Crystal & Functional & Interatomic distance R(Ru-Si) of the newly created bond in the first product [Å] & Mayer bond order of the new Ru-Si bond in the first product & Hirshfeld partial charge on the Ru atom of the first product [e] & r(H–Cl) for the bond formed in the second product [Å] & Mayer bond order of the new H-Cl bond in the second product \\
\hline
the gas-phase silylation RuCl4 + SiHCl3 → Ru(SiCl3)Cl3 + HCl & ωB97X-D3(BJ) & 2.26 & 1.07 & 0.36 & 1.28 & 0.99 \\